Calculated properties

YGa3O6 (#61)
functional: DFT (r2SCAN)
ΔHf: -2.50 eV per atom

YW4B (#119)
functional: DFT (r2SCAN)
ΔHf: -0.06 eV per atom